Sc3Zn2Ga4 in C2/m was studied in DFT (r2SCAN), where its Drude plasma energy ħΩ_p equals 4.41 eV, its rms band velocity at the Fermi level equals 5.24 ×10⁵ m/s, its ρλ equals 14.3 ×10⁻¹⁶ Ω m², its lowest plasma frequency ω$_p$ equals 4.06 eV, its plasma frequency along the direction where it is highest equals 4.86 eV and its ρλ product along the best axis equals 12.3 ×10⁻¹⁶ Ω m². Zr$_6$AuZn$_5$ in No. 71 was studied in DFT (r2SCAN), where its Zr 4d partial density of states at the Fermi level per eV per Zr atom equals 1.00, its Au 5d partial density of states at the Fermi level per eV per Au atom equals 0.43 and its Zn 3d partial density of states at the Fermi level per eV per Zn atom equals 0.009. Within hybrid DFT (HSE06), CuRhF$_5$ in No. 15 is found to have a calculated smallest direct gap of 3.35 eV. Ba$_4$Pd$_3$NbO$_{12}$ in No. 166 was studied in DFT (r2SCAN), where its Nb magnetic moment equals 0.04 μB.